Calculated properties

An O atom (bonded to 2 In, 1 Ga and 1 Zn; 2.70 Å from the defect) at an O vacancy holding two H (charge 0; as two H on metals; the missing O was bonded to 1 In, 1 Ga and 1 Zn; nearest metals Zn at 2.1 Å, In at 2.1 Å, Zn at 2.7 Å, Ga at 3.0 Å and Ga at 3.1 Å) in amorphous InGaZnO4 quenched at 3 K/ps was studied in DFT-r2SCAN (remark: not checked against measurements; a learned potential made the glass; with the core hole its sign may differ), where its initial-state oxygen 1s core-electron binding energy minus its mean value in the film without defects equals -0.23 eV and its O 1s binding energy shift in the initial-state approximation, relative to the same atom without the defect equals -0.16 eV.